First-principles data

Q: What does HSE12s give for the (110) face of palladium silver oxide (Pd4AgO8) (C2/m) (5.2 Å film)?
A: The E_vac − E_F is 6.4 eV.